Computed values

[EAM (force field)] cubic Ni2Mo [Fd-3m, no. 227]: bulk elastic modulus = 157 GPa
[DFT (PBEsol)] TiZrCrRu [P4mm]: bulk elastic modulus = 166 GPa